Compound & Symmetry & Functional & d-projected weight at the valence-band maximum (VBM) within PBEsol+U+V [%] & Mean U_LR [eV] & Average metal–ligand intersite Hubbard V from linear response [eV] \\
\hline
MnHf(BO3)2 & R-3 & PBEsol+U+V & 21 & 6.55 & 0.78 \\
BaCoF4 & I-42m & PBEsol+U+V & 57 & 6.59 & 1.89 \\